Calculated properties

tetragonal Hf0.5Zr0.5O2:Ge (P42/nmc, Ge at 6.25% of cations), film constrained in plane to the (111) net of the polar phase, biaxially strained by -1%, own lowest-energy orientation, alloy modeled by one Hf15Zr15Ge2O64 SQS; r²SCAN+rVV10 (remark: the tetragonal cell is distorted, and is tetragonal only on average); calculated density: 8.069 g/cm^3; effective polar phonon frequency: 240 cm^-1